Q: What does DFT-HSE06 give for SrTi2Nb2O6 (space group #123)?
A: The calculated gap between filled and empty levels is 0.146 eV.

Q: What does CAM-B3LYP give for a neutral sulfur-on-mercury antisite in BeCdHgS3 (space group #156) (24-atom cell)?
A: The calculated gap between filled and empty levels is 3.643 eV, the net spin moment of the cell is 2 μB and the largest spin moment on one atom is 0.706 μB.

Q: What does DFT-r2SCAN give for a substitutional nitrogen impurity at the phosphorus site (site 2 of 2) in In4Ga3P2As5 (space group #8) (1 in 6)?
A: The calculated gap between filled and empty levels is 0.000 eV.

Q: What does SCAN give for a neutral germanium vacancy defect (site 2 of 7) in ordered Ge0.7Si0.3 (space group #8) (30-atom cell)?
A: The calculated gap between filled and empty levels is 0.000 eV.

Q: What does vdW-DF3-opt2 give for In2Al2NP3 (space group #25)?
A: The calculated gap between filled and empty levels is 0.141 eV.

Task: estimate the DFT-PBEsol result for Au substituting for Hg (site 1 of 2) in CdHgSe2 (space group P1) (1 in 8).
Answer: calculated gap between filled and empty levels 0.000 eV

Q: What does rVV10 give for Cl substituting for Te in Hg2SeTe (space group P-4m2) (25% Cl)?
A: The calculated gap between filled and empty levels is 0.000 eV.

Task: estimate the DD-RSH-CAM result for a substitutional oxygen impurity at the nitrogen site (site 1 of 3) in Mg2TiSiN4 (space group #31) (1 in 16).
Answer: calculated gap between filled and empty levels 3.324 eV, net spin moment of the cell 1 μB and largest spin moment on one atom 0.878 μB

Q: What does PBEsol+SOC give for a substitutional indium impurity at the lead site in scrutinyite (plumbic oxide) (1 in 8)?
A: The calculated gap between filled and empty levels is 0.000 eV.

Task: estimate the DFT (LDA) result for a substitutional bismuth impurity at the tin site (site 2 of 2) in SnGe5 (space group #1) (1 in 6).
Answer: calculated gap between filled and empty levels 0.000 eV

Task: estimate the HSE12s result for a neutral selenium-on-molybdenum antisite (next to 6 S) in Mo3SnS5Se3 (space group #156) (36-atom cell).
Answer: calculated gap between filled and empty levels 0.000 eV, net spin moment of the cell 0.001 μB and largest spin moment on one atom 0.021 μB

Task: estimate the DFT-HSE06 result for Ir substituting for V in Ba3V2O8 (space group R-3m) (1 in 8).
Answer: calculated gap between filled and empty levels 2.959 eV

Task: estimate the DFT-r2SCAN result for a neutral V interstitial in VCoSi (space group R-3m) (24-atom cell).
Answer: calculated gap between filled and empty levels 0.000 eV

Task: estimate the DFT-HSE06 result for InMn2GaO6 (space group #146).
Answer: calculated gap between filled and empty levels 1.416 eV and largest spin moment on one atom 4.255 μB

Task: estimate the DFT-HSE06 result for a substitutional niobium impurity at the magnesium site in MgBi2O6 (space group #136) (1 in 4).
Answer: calculated gap between filled and empty levels 0.000 eV

Task: estimate the DFT (LDA) result for a substitutional gallium impurity at the germanium site (site 2 of 2) in CdZnGe2As4 (space group #82) (1 in 8).
Answer: calculated gap between filled and empty levels 0.000 eV

Task: estimate the DFT-PBEsol result for In2GaPAs2 (space group #1).
Answer: calculated gap between filled and empty levels 0.106 eV

Q: What does DFT-r2SCAN give for Ti substituting for Sn in L12 Pd3Sn (space group Pm-3m) (1 in 8)?
A: The calculated gap between filled and empty levels is 0.000 eV.

Task: estimate the DFT-r2SCAN result for a substitutional titanium impurity at the cadmium site in stannite Cu2CdGeTe4 (1 in 5) (remark: doubtful: the moment doesn't fit the electron count, so bands are partly filled on this k-mesh).
Answer: calculated gap between filled and empty levels 0.000 eV

Q: What does DD-PBE0 give for a substitutional palladium impurity at the aluminum site in yttrium monoaluminate perovskite (25% Pd)?
A: The calculated gap between filled and empty levels is 3.479 eV, the net spin moment of the cell is 1 μB and the largest spin moment on one atom is 0.616 μB.

Task: estimate the DFT-HSE06 result for Ti4SnTe8 (space group R-3m).
Answer: calculated gap between filled and empty levels 0.000 eV

Task: estimate the DFT (LDA) result for Ge7S2Se4Te (space group #8).
Answer: calculated gap between filled and empty levels 0.156 eV

Task: estimate the DFT-HSE06 result for a substitutional silicon impurity at the arsenic site (site 3 of 6) in In2Al5As6Sb (space group #160) (4.17% Si).
Answer: calculated gap between filled and empty levels 0.000 eV

Q: What does DFT-r2SCAN give for a neutral oxygen vacancy defect (site 3 of 6) in Cd3InAlO6 (space group #160) (33-atom cell)?
A: The calculated gap between filled and empty levels is 0.000 eV.